{"formula": "double perovskite ReZnBa2O6", "xc": "DFT (PBEsol)", "enthalpy of formation [eV atom⁻¹]": -2.25}
{"formula": "MoNbSe3Te", "sg": "P3m1", "xc": "DFT-LDA", "density of states within about 0.2 eV of the Fermi energy [states/eV per atom]": 0.704}
{"formula": "GeSi2N4", "sg": "R3m", "case": "+3% axial strain in the [0001] direction", "xc": "HSE03", "theoretical direct gap E_g,dir [eV]": 3.335}
{"formula": "AlCuPtNi", "sg": "F-43m", "xc": "r2SCAN+rVV10", "density of states within about 0.2 eV of the Fermi energy [states/eV per atom]": 0.487, "average band velocity magnitude at E_F [10⁵ m/s]": 6.598}
{"formula": "Bi2MnTe4", "case": "2D form, strained +3% along both in-plane axes", "xc": "DFT (PBE)", "E_vac − E_CBM [eV]": 4.47}
{"formula": "ordered Na0.5Li0.5Br", "sg": "P4/mmm", "case": "fixed NaLiCl2 cell", "xc": "DFT (PBEsol)", "remark": "without LO-TO splitting", "maximum zone-center phonon frequency (no LO-TO splitting) [cm-1]": 270}
{"formula": "CdHg4Te5", "sg": "I-4m2", "xc": "DFT (PBE)", "crystal density [g cm⁻³]": 6.980, "average nearest-neighbor distance [Å]": 2.882, "unit-cell parameter a [Å]": 4.725, "c lattice constant [Å]": 33.09, "Te-site bond length averaged over the 4 nearest neighbours [Å]": 2.884}
{"formula": "CoAuLa2Sb4", "sg": "P-4m2", "case": "+1.5% equibiaxial strain in (001)", "xc": "WC", "net magnetization [Bohr magnetons per atom]": 0.21}